DFT results

formula; space group; method; calculated Eg [eV]
BaAg₂S₂; P3̄m1; HSE; 2.00